Calculated properties

Q: What does PBEsol give for a sheet of Sc2Sb2STe5?
A: The formation enthalpy is -0.72 eV/atom.

Q: What does PBEsol give for Mn₂VZrHf₂Si₄ (No. 8)?
A: The computed E_g is 0.00 eV.

Q: What does HSE06 give for WNbCr₂N₄ (No. 156)?
A: The electronic density of states near the Fermi level (within about 0.2 eV) is 0.213 states/eV per atom.

Task: estimate the r2SCAN result for Ga₃Nb₂ (No. 2).
Answer: formation enthalpy -0.29 eV/atom